DFT results

We ran r2SCAN+rVV10 on pseudomorphic Hf/ML-WSe2, where ML denotes a single layer of WSe2 (film thickness of 2 monolayers) and found that its electron work function is 4.08 eV, its minimum first-layer–substrate Se distance is 2.80 angstrom, its net atomic charge from Bader analysis, per first-layer atom is 0.48 e, its size of the outermost atomic layer's Hirshfeld spin moment, per atom is 0.96 μ_B and its d-band center of the topmost atomic layer (E_F = 0) is 1.64 eV.